Q: What does SCAN give for TaMo2N3 (R32)?
A: The formation enthalpy is -0.70 eV atom⁻¹.

Q: What does MS1 give for Li4YSc3Te8 (C2/m) (remark: doubtful: it includes the strain energy of another functional's geometry)?
A: The formation enthalpy is -1.27 eV atom⁻¹.

Q: What does GGA-PBEsol give for AlNi3Ag3 (#160)?
A: The formation enthalpy is 0.02 eV atom⁻¹.

Task: estimate the PET-OMat-S (machine-learned potential) result for CuTiB (#166).
Answer: formation enthalpy -0.45 eV atom⁻¹

In the lab, TiO2 (I41/amd) shows a formation enthalpy of -939.7 kJ/mol (anatase, 298 K).
Q: What does r2SCAN+D3(BJ) give for anatase TiO2?
A: The formation enthalpy is -3.38 eV atom⁻¹.

Q: What does HSE give for IrNaCs2Cl6 (#225)?
A: The formation enthalpy is -1.53 eV atom⁻¹.

Q: What does mBEEF give for WYF6 (#225)?
A: The formation enthalpy is -2.97 eV atom⁻¹.

Q: What does GGA-PBEsol give for V2HfBaO8 (#164)?
A: The formation enthalpy is -2.96 eV atom⁻¹.

Task: estimate the PET-OMat-S (machine-learned potential) result for ZnIr4Sc3 (#166).
Answer: formation enthalpy -0.82 eV atom⁻¹

Task: estimate the vdW-DF-C09 result for VAlO4 (#141) (remark: doubtful: it includes the strain energy of another functional's geometry).
Answer: formation enthalpy -2.77 eV atom⁻¹

Q: What does HSE give for InPd5La4 (#123)?
A: The formation enthalpy is -0.83 eV atom⁻¹.

Task: estimate the r²SCAN result for Co2TiCu2 (R-3m) (remark: doubtful: it includes the strain energy of another functional's geometry).
Answer: formation enthalpy 0.16 eV atom⁻¹